First-principles data

Crystal & Symmetry & Functional & Remark & Result & experiment \\
\hline
CsMgNbO$_{4}$ (3 1 1) surface & F$\bar{4}$3m, #216 & DFT (r2SCAN) & - & surface energy γ 0.67 J m-2 & - \\
Pr2HgO2 & I4/mmm & r2SCAN, with independent particles & - & k$_{film}$(365 nm) 0.31; film refractive index at 365 nm 1.97 & - \\
LaWBO$_{6}$ (0 0 1) surface & P2$_{1}$, #4 & DFT (r2SCAN) & - & surface energy γ 0.67 J m-2 & - \\
LaCu$_{2}$Ge$_{2}$ & I4/mmm, #139 & DFT (r2SCAN) & - & cell volume per atom 18.1 Å3/atom & - \\
Mg$_{2}$ZrIn$_{3}$ & P4/mmm, #123 & DFT (r2SCAN) & - & calculated density 6.02 g/cm^3; formation energy with respect to competing phases 93 meV per atom; cohesive energy E$_{c}$ 2.92 eV per atom; DOS at E$_{F}$ 0.59 per eV per atom & - \\
Sc$_{2}$Co$_{3}$Cu & R$\bar{3}$m, #166 & DFT (r2SCAN) & - & heat of formation -0.27 eV per atom & - \\
Zn$_{3}$In$_{2}$F$_{8}$ & C2/m, #12 & DFT (r2SCAN) & - & magnetic moment 0.00 μB/atom & - \\
LiNbO3-type zinc metastannate & R3c, #161 & Boltzmann equation in r2SCAN & - & r2SCAN BTE coherent share of κ$_{lat}$ at room temperature 5.23 %; κ$_{L}$,max/κ$_{L}$,min (r2SCAN, 300 K) 1.16; κ$_{lat}$ along the lowest-conductivity axis (T = 300 K, r²SCAN) 7.49 W/(m K); mean fractional phonon linewidth ⟨Γ/ω⟩ at room temperature from r²SCAN 2.3 %; orientation-averaged phonon thermal conductivity at room temperature from r²SCAN Boltzmann transport calculations 7.88 W/(m K) & - \\
calcium superoxide & I4/mcm, #140 & r2SCAN+U+rVV10 & - & maximum local magnetic moment 0.28 μ_B; spontaneous magnetization 0.00 T; ferromagnetic stabilization energy relative to the lowest competing magnetic order -17.7 meV per magnetic atom & - \\
ordered Sc$_{0.25}$Ga$_{0.75}$N & Cm, #8 & ensemble Monte Carlo (on r2SCAN's valleys corrected by HSE06) & - & mean electron velocity over the first 50 nm of travel (E = 300 kV/cm) 3.53 10⁷ cm/s; electron v$_{d}$ (300 kV/cm) 1.95 10⁷ cm/s & - \\
Mn2Pd3 & I4/mmm & revTPSS & - & cell volume per atom 14.2 Å3/atom & - \\
tetragonal thallium indium ditelluride (1 0 0) surface & - & DFT (r2SCAN) & - & surface energy γ 0.18 J m-2 & - \\
boron subphosphide & R$\bar{3}$m, #166 & hybrid DFT (HSE06) & - & calculated bandgap energy 3.22 eV & band gap = 3.3 eV (boron carbide type, 300 K, indirect, E perpendicular to c, optical absorption) \\
Cu$_{3}$TiO$_{4}$ & P2/m, #10 & r2SCAN+U & without LO-TO splitting & highest phonon wavenumber at q = 0 (without LO–TO splitting) 780 1/cm & - \\
Sr14Sn3As12 & R3 & Boltzmann equation in r2SCAN+rVV10 & - & r2SCAN BTE coherent share of κ$_{lat}$ at room temperature 23.46 %; r2SCAN Boltzmann-transport lattice thermal conductivity anisotropy (highest/lowest direction) at room temperature 1.06; lowest directional κ$_{L}$ at room temperature (r2SCAN, phonon BTE) 0.96 W/(m K); mean relative spectral width of the phonon modes at room temperature from Boltzmann transport theory at the r²SCAN level 1.95 %; average lattice thermal conductivity at room temperature (r2SCAN+rVV10) 1 W/(m K) & - \\
chalcopyrite MgSiAs2 & I-42d & a thermal average over PBEsol's bands (fitted to HSE06's) & - & m*$_{cond}$ (electrons, HSE06 bands) 0.354 m_e & - \\
ordered Ta$_{0.5}$Nb$_{0.5}$C & C2/m, #12 & DFT (r2SCAN) & - & width of the spectral range with hyperbolic behavior 0.00 eV; chroma C* 19; CIELAB lightness 74; colour coordinate a* 4; colour coordinate b* 18.6; lowest principal plasma energy 7.35 eV & - \\
Y₅AuTe₄ & I4/m & hybrid DFT (HSE06) & - & calculated density 6.66 g/cm^3; formation energy with respect to competing phases 22 meV per atom & - \\
AuScS$_{2}$ & R$\bar{3}$m, #166 & hybrid DFT (HSE06) & - & calculated minimum vertical gap between the valence and conduction bands 3.10 eV & - \\
Sc$_{2}$Ru$_{5}$B$_{4}$ & Pbam, #55 & DFT (r2SCAN) & - & cell volume per atom 11.5 Å3/atom & - \\
MgHfN$_{2}$ & I4$_{1}$/amd, #141 & Boltzmann equation in r2SCAN+rVV10 & - & r2SCAN BTE coherent share of κ$_{lat}$ at room temperature 2.00 %; mean relative spectral width of the phonon modes at room temperature from Boltzmann transport theory at the r²SCAN level 1.50 %; average lattice thermal conductivity at room temperature (r2SCAN+rVV10) 17.1 W/(m K) & - \\
Sc3Cu4Ge4 & Immm & DFT-PBEsol & - & cell volume per atom 15.4 Å3/atom & - \\
TmAl3C3 & P63/mmc & HSE06, of the electrons alone, at long wavelengths & - & n$_{max}$ − n$_{min}$ 0.159; optical index n 3.011 & - \\
dimolybdenum carbide & P$\bar{3}$1m, #162 & phonons alone in r2SCAN, at 300 K & - & electron mean free path λ (300 K) 2.3 nm; phonon contribution to the electrical resistivity at room temperature 48.68 μΩ-cm & Mo2C (phase not stated): resistivity = 71 μΩ cm \\